First-principles data

Crystal, System, Theory, Remark, Result
CCCHCO(ads) → CHCC(ads) + CO(ads) on Rh(100), -, harmonic transition-state theory on rev-vdW-DF2, this method missed its lab check on barriers, "log10 of the forward rate constant in s⁻¹ at 200 °C 7.9; log10 of the forward rate constant in s⁻¹ at 300 °C 8.8; log10 of the forward rate constant in s⁻¹ at 400 °C 9.4; log10 of the site-normalized backward rate constant in s⁻¹ at unit coverages, 300 °C 4.3"
reaction Ru(CH2CHCH2)2(cod)* → Ru(CH2CHCH2)2* + cod* on Ru(0001) precovered with 10.1 H per nm², "1.59 nm² cell, cod: 1,5-cyclooctadiene", harmonic transition-state theory on optB88-vdW//rev-vdW-DF2, "the same calculation in rev-vdW-DF2 missed its lab check on clean surfaces' barriers; the search may have missed a lower arrangement of the layer; DFT didn't follow the whole path; may be too fast, as any rise to the separated fragments isn't counted", "log10 of the forward rate constant in s⁻¹ at 200 °C -3.8; log10 of the forward rate constant in s⁻¹ at 300 °C -0.7; log10 of the forward rate constant in s⁻¹ at 400 °C 1.5; log10 of the reactive sticking coefficient at 300 °C, neglecting site blocking by the layer -6.2"
reaction Ir(C2H4)2(Cp)* + H* → Ir(C2H4)2* + CpH* on Ir(100), -, harmonic transition-state theory on rev-vdW-DF2, "this method missed its lab check on barriers; only an estimate, as no saddle converged", "log10 of the forward rate constant in s⁻¹ at 200 °C, per site at unit coverages 7.9; log10 of the forward rate constant in s⁻¹ at 300 °C, per site at unit coverages 8.6; log10 of the forward rate constant in s⁻¹ at 400 °C, per site at unit coverages 9.1"
the reaction CH3CH(CH3)OH* → CH3C(CH3)OH* + H* on Mo(110) precovered with 1.7 PhEt per nm², "1.75 nm² cell, PhEt: ethylbenzene", harmonic transition-state theory on r2SCAN+rVV10//rev-vdW-DF2, "the same calculation in rev-vdW-DF2 missed its lab check on clean surfaces' barriers; the search may have missed a lower arrangement of the layer; may be too fast, as any rise to the separated fragments isn't counted", log10 of the forward rate constant in s⁻¹ at 200 °C 3.5; log10 of the forward rate constant in s⁻¹ at 300 °C 5.1; log10 of the forward rate constant in s⁻¹ at 400 °C 6.3